Simulation summary

DFT (r2SCAN) predicts that a (10-13)-oriented surface of Bi2CaPbTe5 (P3m1) has a surface energy of 0.1 J/m².
r²SCAN+rVV10 gives a (21-31)-oriented surface of Ba3HfS3Se4Sn (P6_3) (remark: perhaps lowered by a distortion) a surface energy of 0.6 J/m².
DFT (r2SCAN) predicts that a (110)-oriented surface of Ga4HfTa2 (I4/mmm) has a surface energy of 1.9 J/m².
DFT (r2SCAN) gives a (10-10)-oriented surface of Al3CoTi2 (P6_3/mmc) a surface energy of 1.8 J/m².
DFT (r2SCAN) predicts that the (10-1) surface of Ta2Co2GeSi (P21/m) (no spin) has a surface energy of 2.6 J/m².
r²SCAN+rVV10 gives a (100)-oriented surface of SiTe2 (I2_13) a surface energy of 0.3 J/m².
DFT (r2SCAN) gives a (011)-oriented surface of AlNiSc (Cmcm) (no spin) a surface energy of 1.7 J/m².
r²SCAN+rVV10 predicts that a (10-1)-oriented surface of GdIn7Se19Te (P2_1) has a surface energy of 0.2 J/m².
DFT (r2SCAN) gives the (101) surface of LuNiGe (Pnma) (no spin) a surface energy of 1.4 J/m².
DFT (r2SCAN) gives a (013)-oriented surface of CoFeTi (Imma) a surface energy of 2.5 J/m².
DFT (r2SCAN) predicts that the (012) surface of Ac2Au (Pnma) has a surface energy of 0.8 J/m².
DFT (r2SCAN) gives a (001)-oriented surface of Al4O11Y4 (P1) (remark: may be polar) a surface energy of 1.8 J/m².